1. wurtzite AlN (P63mc), Al on N's site, in its lowest form at each charge: r²SCAN (remark: not checked against measurements) (0/−) acceptor level above the valence band 3.53 eV, pressure coefficient of the energy separation from the VBM up to the (0/-1) level 12 meV/GPa, pressure dependence of the (0/-1) level depth below E_C, d(E_C − E_T)/dP 30 meV/GPa